Computed values

When Hf2Nb2WC5 [R3m] is calculated with HSE06 hybrid DFT, the calculated bandgap energy is 0.00 eV. When Ti2HfMoC4 [C2/m, #12] is calculated with optB88-vdW, the calculated bandgap energy is 0.00 eV.